Q: What does DFT (r2SCAN) give for BaWO4 (space group P21/c) (at 300 K)?
A: The cubic anharmonicity of the forces at classical thermal amplitudes as a percentage of the harmonic term is 14, the percentage contribution of four-phonon processes to the scattering of heat-carrying phonons is 12 and the percentage of lattice thermal conductivity from wave-like tunnelling is 33.

Q: What does DFT (r2SCAN) give for Sm3MnGaS7 (space group P63) (at 300 K)?
A: The cubic anharmonicity of the forces at classical thermal amplitudes as a percentage of the harmonic term is 18, the percentage contribution of four-phonon processes to the scattering of heat-carrying phonons is 4 and the percentage of lattice thermal conductivity from wave-like tunnelling is 12.